Simulation summary

Calculations on Co12Pt3Fe (P4/mmm) with EAM (force field) yield a shear modulus (Hill average) of 52.99 GPa, a Young's modulus (Hill average) of 145.0 GPa, an elastic constant C11 of 222.3 GPa, an elastic constant C12 of 163.4 GPa, an elastic constant C13 of 169.5 GPa and an elastic constant C33 of 204.8 GPa.
Calculations on ordered In1.25Ga0.75NAs (R3m) with PET-MAD-S 1.6 (machine-learned potential) yield a shear modulus (Hill average) of 35.72 GPa, a Young's modulus (Hill average) of 94.21 GPa, an elastic constant C11 of 131.8 GPa, an elastic constant C12 of 62.76 GPa, an elastic constant C13 of 53.92 GPa and an elastic constant C33 of 179.8 GPa.
With MACE-MPA-0 (machine-learned potential), we obtain for Ni2Fe7 (P-31m) a shear modulus (Hill average) of 30.01 GPa, a Young's modulus (Hill average) of 83.65 GPa, an elastic constant C11 of 225.9 GPa, an elastic constant C12 of 95.05 GPa, an elastic constant C13 of 69.06 GPa and an elastic constant C33 of 262.4 GPa.
Calculations on AuCuK2C4 (P4/mmm) (in the unit cell of Rb2CuAuC4) with r²SCAN yield a shear modulus (Hill average) of 14.78 GPa, a Young's modulus (Hill average) of 37.64 GPa, an elastic constant C11 of 19.92 GPa, an elastic constant C12 of 4.19 GPa and an elastic constant C13 of -0.18 GPa.
With PBEsol, we obtain for CsLaSeTe (R3m) a shear modulus (Hill average) of 16.61 GPa, a Young's modulus (Hill average) of 42.15 GPa, an elastic constant C11 of 53.62 GPa, an elastic constant C12 of 16.93 GPa and an elastic constant C13 of 20.26 GPa.
Calculations on Y2Ni2Ga3 (C2/m) with PET-OMat-S (machine-learned potential) yield a shear modulus (Hill average) of 41.40 GPa, a Young's modulus (Hill average) of 107.6 GPa, a Poisson's ratio (Hill average) of 0.300, a longitudinal speed of sound in a polycrystal of 4.637 km/s, a transverse speed of sound in a polycrystal of 2.478 km/s and an elastic Debye temperature of 315.9 K.
Calculations on Lu5SbBi4 (I4/m) with MACE-MPA-0 (machine-learned potential) yield a shear modulus (Hill average) of 30.38 GPa, a Young's modulus (Hill average) of 77.26 GPa, an elastic constant C11 of 116.7 GPa, an elastic constant C12 of 32.24 GPa, an elastic constant C13 of 20.11 GPa and an elastic constant C33 of 129.3 GPa.
Calculations on Ga2B5As2Sb5 (R3m) with PET-OMat-S (machine-learned potential) yield a shear modulus (Hill average) of 39.86 GPa, a Young's modulus (Hill average) of 102.5 GPa, an elastic constant C11 of 131.5 GPa, an elastic constant C12 of 37.00 GPa, an elastic constant C13 of 61.20 GPa and an elastic constant C33 of 144.5 GPa.
With PET-OMat-S (machine-learned potential), we obtain for CaZrWO6 (P312) a shear modulus (Hill average) of 46.48 GPa, a Young's modulus (Hill average) of 120.3 GPa, an elastic constant C11 of 235.0 GPa, an elastic constant C12 of 120.8 GPa, an elastic constant C13 of 49.65 GPa and an elastic constant C33 of 95.08 GPa.
Calculations on In3Co4Y2 (P-3m1) with PET-OMat-S (machine-learned potential) yield a shear modulus (Hill average) of 28.72 GPa, a Young's modulus (Hill average) of 78.02 GPa, an elastic constant C11 of 163.6 GPa, an elastic constant C12 of 72.31 GPa, an elastic constant C13 of 48.37 GPa and an elastic constant C33 of 161.8 GPa.
With rev-vdW-DF2, we obtain for Xe (P63/mmc) a shear modulus (Hill average) of 1.97 GPa, a Young's modulus (Hill average) of 4.91 GPa, an elastic constant C11 of 6.01 GPa, an elastic constant C12 of 2.35 GPa, an elastic constant C13 of 1.28 GPa and an elastic constant C33 of 7.25 GPa.
With PET-OMAD-S (machine-learned potential), we obtain for Al4Pt3IrSr2 (P-4m2) a shear modulus (Hill average) of 37.51 GPa, a Young's modulus (Hill average) of 100.6 GPa, an elastic constant C11 of 149.5 GPa, an elastic constant C12 of 72.55 GPa, an elastic constant C13 of 88.64 GPa and an elastic constant C33 of 149.6 GPa.
With SevenNet-l3i5 (machine-learned potential), we obtain for MnRuIrGa (R3m) a shear modulus (Hill average) of 52.21 GPa, a Young's modulus (Hill average) of 146.0 GPa, an elastic constant C11 of 349.8 GPa, an elastic constant C12 of 199.7 GPa, an elastic constant C13 of 169.9 GPa and an elastic constant C33 of 380.0 GPa.
Calculations on Ta2HfSiC4 (P3m1) (on the lattice of Ta2TiSiC4) with PET-OMat-S (machine-learned potential) yield a shear modulus (Hill average) of 53.67 GPa, a Young's modulus (Hill average) of 148.9 GPa, an elastic constant C11 of 313.0 GPa, an elastic constant C12 of 156.6 GPa, an elastic constant C13 of 192.4 GPa and an elastic constant C33 of 270.6 GPa.
With PET-OMat-S (machine-learned potential), we obtain for Ru2GdGeC (Cmcm) a shear modulus (Hill average) of 59.90 GPa, a Young's modulus (Hill average) of 159.9 GPa, a Poisson's ratio (Hill average) of 0.334, a longitudinal speed of sound in a polycrystal of 5.106 km/s, a transverse speed of sound in a polycrystal of 2.547 km/s and an elastic Debye temperature of 337.9 K.
Calculations on PdRb2F3Cl (Amm2) (in the unit cell of K2PdF3Cl) with PBEsol yield a shear modulus (Hill average) of 15.00 GPa, a Young's modulus (Hill average) of 39.53 GPa, a Poisson's ratio (Hill average) of 0.318, a longitudinal speed of sound in a polycrystal of 3.544 km/s and a transverse speed of sound in a polycrystal of 1.831 km/s.